DFT results

Compound  Symmetry  Functional  B0 [GPa]
tetragonal Co3GaAl2  P4/mmm  HSEsol  219
orthorhombic FeNiSi8  Cmmm  GGA-PBEsol  147
monoclinic Rb4RhO4  C2/m  GGA-PBEsol  29
trigonal Fe2Co3Ge  P-3m1  MACE-MPA-0 (machine-learned potential)  210
monoclinic Sc6N3S2O  C2/m  MACE-MPA-0 (machine-learned potential)  142
rhombohedral CdIn2SiO6  R3  MACE-MPA-0+D3(BJ) (machine-learned potential)  162
rhombohedral In3Ga2Al2As7  R3m  GGA-PBEsol  63
CaTa2O6  C2/m  PET-MAD-S 1.6 (machine-learned potential)  103
monoclinic TaPt2S3Te3  Cm  rVV10  44
cubic ScRuNiAl  F-43m  r²SCAN  164
Sn3GeSi2  Imm2  GGA-PBEsol  57
tetragonal Ti2W2N3  I4/mmm  GGA-PBEsol  331
orthorhombic Ta4PdPt5  Amm2  MACE-MPA-0 (machine-learned potential)  233
rhombohedral VMoC2  R3m  HSE12s  377
monoclinic In2BiSbSe4Te2  Cm  rVV10  34
tetragonal MoRu3Al2  P4/mmm  SevenNet-l3i5 (machine-learned potential)  178
Ba2ScNaO4  P4/mmm  MACE-MPA-0 (machine-learned potential)  66
tetragonal In2SSe2  I4_1md  GGA-PBEsol  18
orthorhombic Cs5NaH4F2  Cmmm  GGA-PBEsol  11
tetragonal TiAu3In2  P4/mmm  MACE-MPA-0 (machine-learned potential)  79
rhombohedral Ti2PtN  R-3m  PET-OMat-S (machine-learned potential)  201
orthorhombic TaNbPt3  Cmcm  GGA-PBEsol  259
orthorhombic AgSi2P3  Imm2  GGA-PBEsol  95
Ba2SrInO  P4/mmm  GGA-PBEsol  38